Computed values

We ran r2SCAN on ordered LiAgSe0.25S0.75 (Cm, #8) (remark: doubtful) and found that its static dielectric constant ε0 is 12.1.

When KInO2 (P63/mmc) is calculated with r2SCAN+D4, the static dielectric constant ε0 is 9.4.

When BeMgZn2S4 (P-42m, #111) is calculated with r2SCAN+D4, the static dielectric constant ε0 is 7.8.

When KNa4CuO2Se (P4/mmm) (-1.5% uniaxial strain along [001]) is calculated with PBEsol, the static dielectric constant ε0 is 7.9.

When RbNaMgO2 (C2/c, #15) (+1.5% biaxial strain in the (001) plane) is calculated with r2SCAN+D3(BJ), the static dielectric constant ε0 is 10.8.

We ran r2SCAN on SrCa5O6 (C2/m, #12) (-0.5% biaxial strain in the (001) plane) and found that its static dielectric constant ε0 is 15.1.

When chalcopyrite ZnSiAs2 (I-42d) is calculated with r2SCAN, the static dielectric constant ε0 is 12.6.

When ordered Ga0.5Al0.5P0.25As0.75 (Fmm2, #42) (+1.5% biaxial strain in the (001) plane) is calculated with PBEsol (remark: doubtful), the static dielectric constant ε0 is 13.3.

We ran r2SCAN+D3(BJ)-ATM on LuHfSbO6 (P312, #149) and found that its static dielectric constant ε0 is 15.1.

When RbK2H2F (I4/mmm, #139) (+0.75% biaxial strain in the (001) plane) is calculated with PBEsol, the static dielectric constant ε0 is 8.0.

When Sc3GaO6 (Cmc2_1, #36) (at 12 GPa) is calculated with PBEsol, the static dielectric constant ε0 is 14.5.

When pyrite-type GeN2 (Pa-3) (+1.5% biaxial strain in the (001) plane) is calculated with AM05, the static dielectric constant ε0 is 16.6.

We ran r2SCAN+D3(BJ)-ATM on Ba4N2HCl (R-3m) and found that its static dielectric constant ε0 is 52.1.

We ran SG4 on SrSiO3 (Pm-3m, #221) (at 10 GPa) and found that its static dielectric constant ε0 is 15.4. As measured, SrSiO3 (C2/c) at ambient pressure has a static permittivity of 7 (approximate value).

When Y2S3 (Fddd, #70) (on the lattice of Sc2S3) is calculated with r2SCAN, the static dielectric constant ε0 is 13.7.

We ran r2SCAN+D3(BJ) on ZnAlNO (Pca21) and found that its static dielectric constant ε0 is 8.5.

When LiLa2CuO2S2 (P-4m2) (-0.8% biaxial strain in the (100) plane) is calculated with PBEsol, the static dielectric constant ε0 is 18.5.

We ran r2SCAN on RbNa2AgSO (Pmn21) and found that its static dielectric constant ε0 is 8.1.

When ordered In0.5Ga0.5AlO3 (R3m, #160) is calculated with r2SCAN+D3(BJ), the static dielectric constant ε0 is 12.9.

When Cu2ZnI4 (I-42m, #121) (+1% uniaxial strain along [100]) is calculated with r2SCAN, the static dielectric constant ε0 is 6.6.

We ran r2SCAN on Mg3Hf2TiIr3Al3 (Imm2, #44) and found that its static dielectric constant ε0 is 34.5.

We ran r2SCAN on MgZn7S6O2 (P3m1) and found that its static dielectric constant ε0 is 8.9.

When Rb4OBrI (I4mm, #107) (on the lattice of K4OBrI) is calculated with PBEsol (remark: doubtful), the static dielectric constant ε0 is 7.5.

We ran PBEsol on mazorite (Ba3P2O8) (+2.25% shear strain between [1-100] and [11-20]) and found that its static dielectric constant ε0 is 16.0.